Simulation summary

crystal; system; method; remark; result
thermal ALD of Mo on Mo(110) from Mo((CH3)3CN)2Cl2, then O3, then H2; doses: 10 Pa for 2 s then 100 Pa for 10 s then 100 Pa for 10 s, with 5 s purges; a mean-field microkinetic model on RPBE//rev-vdW-DF2 (worse than guessing on published processes); "this model missed its lab check; the model has no sink for the precursor's carbon, so any that stays limits growth; saturation is unsure, as dense layers rebuild the surface; no growth of Mo; that may be false, as this functional puts deposition too far uphill"; net Mo growth per cycle (400 °C) 0.00 atoms/nm²
three-step thermal ALD of Mo3Si with Mo(CO)6, Si2Cl6 and H2 pulses, in that order, on Si-terminated Mo3Si(110); doses: 10 Pa for 2 s then 100 Pa for 10 s then 100 Pa for 10 s, with 5 s purges; a mean-field microkinetic model on r2SCAN+rVV10//rev-vdW-DF2 (worse than guessing on published processes); "this model missed its lab check; growth from the precursor alone may be false; the model has no sink for the precursor's carbon, so any that stays limits growth; no growth of Mo3Si; that may be false, as this functional puts deposition too far uphill"; "net Mo growth per cycle (400 °C) 0.025 atoms/nm²; net Si growth per cycle (400 °C) 0.051 atoms/nm²"